{"formula": "cubic FeNi7", "sg": "#225", "case": "Al interstitial defect", "xc": "DFT-r2SCAN", "remark": "with one Ni atom pushed out of its site", "intercalation voltage for one added Al atom [V]": -1.04, "ΔV on adding one Al atom [Å^3]": 21.5}
{"formula": "tetragonal AgIn3P2Te2", "sg": "#115", "case": "Al interstitial defect", "xc": "r2SCAN+rVV10", "remark": "with one In atom pushed out of its site, may include the filling of a band", "intercalation voltage for one added Al atom [V]": -0.48}